Computed values

[TM] RbKAuP in Ama2, Si substituting for P, 1 in 8 (remark: doubtful): calculated width of the largest electronic gap close to EF = 0.488 eV
[N12] Hf2Se3Te in Pm, neutral O interstitial, 24-atom cell: calculated width of the largest electronic gap close to EF = 0.392 eV, calculated gap between the highest occupied and lowest unoccupied levels = 0.392 eV
[HSE06+D3(BJ)] triclinic AuGaTe2 in P1, No. 1, neutral Au monovacancy (V_Au) (site 1 of 2), 32-atom supercell: calculated width of the largest electronic gap close to EF = 0.484 eV, calculated gap between the highest occupied and lowest unoccupied levels = 0.000 eV
[DD-r²SCANH] tetragonal Ga4P2AsSb in P-4m2, No. 115, neutral As-on-P antisite (As_P), 32-atom supercell: calculated width of the largest electronic gap close to EF = 1.278 eV, calculated gap between the highest occupied and lowest unoccupied levels = 1.278 eV
[r²SCAN] monoclinic Mg3CdZn3O7 in Cm, No. 8, neutral Mg monovacancy (V_Mg) (site 1 of 3), 28-atom supercell: calculated width of the largest electronic gap close to EF = 1.028 eV, calculated gap between the highest occupied and lowest unoccupied levels = 0.060 eV
[r²SCAN+rVV10] trigonal Ga7AlTe4Se4 in P3m1, No. 156, Ge-for-Ga substitution (Ge_Ga) (site 5 of 7), 1/21 substitution: calculated width of the largest electronic gap close to EF = 0.725 eV, calculated gap between the highest occupied and lowest unoccupied levels = 0.000 eV
[r²SCAN] Cs2NiBrCl5 in I4mm, Te substituting for Br, 1 in 4: calculated width of the largest electronic gap close to EF = 0.567 eV, calculated gap between the highest occupied and lowest unoccupied levels = 0.000 eV
[HSE] Ta2Mo3S10, neutral S-on-Mo antisite (S_Mo) (site 3 of 3) in a sheet, 30-atom supercell: calculated width of the largest electronic gap close to EF = 0.795 eV, calculated gap between the highest occupied and lowest unoccupied levels = 0.000 eV
[HISS] Hf3Ti2S10, Se-for-S substitution (Se_S) (site 3 of 5) in a sheet, 1/20 substitution: calculated width of the largest electronic gap close to EF = 1.790 eV, calculated gap between the highest occupied and lowest unoccupied levels = 1.790 eV
[DD-RSH-CAM] monoclinic Hf2ZrTiO8 in C2/m, No. 12, neutral Zr-on-Hf antisite (Zr_Hf), 36-atom supercell: calculated width of the largest electronic gap close to EF = 5.252 eV, calculated gap between the highest occupied and lowest unoccupied levels = 5.252 eV
[GGA-PBEsol] orthorhombic CsHg2GaTe4 in I222, No. 23, Sb-for-Te substitution (Sb_Te), 1/16 substitution: calculated width of the largest electronic gap close to EF = 0.446 eV, calculated gap between the highest occupied and lowest unoccupied levels = 0.000 eV
[B1WC] monoclinic K2Li3I5 in C2/m, No. 12, Na-for-Li substitution (Na_Li) (4-fold site), 1/9 substitution: calculated width of the largest electronic gap close to EF = 4.823 eV, calculated gap between the highest occupied and lowest unoccupied levels = 4.823 eV